Calculated properties

one Ar atom on free-standing graphene with a divacancy; rev-vdW-DF2 on r²SCAN+rVV10 geometries (remark: r2SCAN+rVV10 missed its lab check on the few such cases measured); physisorption energy (negative if bound) -0.098 eV
one HF molecule on free-standing monolayer 1H-MoS2 with a vacancy of one Mo and three of its S neighbours (cut from the upper face); rev-vdW-DF2 on r²SCAN+rVV10 geometries (remark: r2SCAN+rVV10 missed its lab check on the few such cases measured; the defect has reconstructed, with an atom moved to another site; the molecule can also react with the sheet); adsorption energy in the physisorption well on the upper side, negative if bound -0.159 eV
B adsorbed on Al-terminated Al$_{3}$Ti(110), 1.4 B atoms per nm², energetically preferred site; RPBE on rescaled rev-vdW-DF2 geometries (remark: the same calculation in rev-vdW-DF2 missed its lab check on pure metals); energy change on dissociating gaseous BH$_{3}$ into one B adatom and 3/2 H$_{2}$(g) (negative if energy is released) 0.51 eV
atomic Cl on the TiN(100) surface, 1.4 Cl atoms per nm², energetically preferred site; RPBE on rescaled rev-vdW-DF2 geometries (remark: the same calculation in rev-vdW-DF2 missed its lab check on pure metals); ΔE$_{ads}$(Cl) referenced to HCl(g) − ½ H$_{2}$(g), exothermic negative -1.26 eV
adsorbed P atom on the Pt(111) surface, 2.1 P atoms per nm², energetically preferred site; r²SCAN+rVV10 on rescaled rev-vdW-DF2 geometries (remark: the same calculation in rev-vdW-DF2 missed its lab check on pure metals); energy change on dissociating gaseous PH$_{3}$ into one P adatom and 3/2 H$_{2}$(g) (negative if energy is released) -2.49 eV
Cl adsorbed on Co/Si-terminated CoSi$_{2}$(110), 1.2 Cl atoms per nm², energetically preferred site; BEEF-vdW on rescaled rev-vdW-DF2 geometries (remark: the same calculation in rev-vdW-DF2 missed its lab check on pure metals); ΔE$_{ads}$(Cl) referenced to HCl(g) − ½ H$_{2}$(g), exothermic negative -0.95 eV
H-terminated InN(000-1), reaction InCH3(g) → InCH3* (adsorption of a growth species), three out of four top-layer atoms carry H, 1.30 nm² simulation cell; rev-vdW-DF2//r²SCAN+rVV10 (remark: not checked against measurements); reaction energy for adsorption (negative if exothermic) -1.24 eV
one Ar atom on free-standing monolayer 1H-MoS2 with two S vacancies, one in each face and as close as they can be; HSE06-D3(BJ) on r²SCAN+rVV10 geometries (remark: r2SCAN+rVV10 missed its lab check on the few such cases measured); physisorption energy (negative if bound) -0.189 eV
clean GaAs(001)-c(4×4)α surface, reaction InCH3(g) → InCH3* (adsorption of a growth species), 1.28 nm² slab cell; r²SCAN+rVV10 (remark: not checked against measurements; a bond of the slab itself opens); reaction energy for adsorption (negative if exothermic) -2.04 eV
atomic S on the Si/Ti-terminated C54-TiSi2(131) surface, lattice labelled with a < b < c, θ = 1.4 S atoms nm⁻², preferred site; r²SCAN+rVV10 on rescaled rev-vdW-DF2 geometries (remark: the same calculation in rev-vdW-DF2 missed its lab check on pure metals); E$_{ads}$(S) vs. H$_{2}$S(g) − H$_{2}$(g) (exothermic if < 0) -2.40 eV
bare (110) face of AlAs, reaction GaCl(g) → GaCl* (adsorption of a growth species), periodic cell with a 1.36 nm² cross section; HSE06-D3(BJ)//r²SCAN+rVV10 (remark: not checked against measurements); ΔE$_{ad}$, negative if the adsorbate is bound -1.90 eV
atomic H on the N-terminated ε-TaN(10-11) surface, 1.2 H atoms per nm², energetically preferred site; RPBE on rescaled rev-vdW-DF2 geometries (remark: the same calculation in rev-vdW-DF2 missed its lab check on pure metals); chemisorption energy of hydrogen (reference: 0.5 H$_{2}$ gas, exothermic negative) -0.80 eV
adsorbed F atom on the Pd(111) surface, 1.7 F atoms per nm², energetically preferred site; BEEF-vdW on rescaled rev-vdW-DF2 geometries (remark: the same calculation in rev-vdW-DF2 missed its lab check on pure metals); ΔE$_{ads}$(F) referenced to HF(g) − ½ H$_{2}$(g), exothermic negative 0.46 eV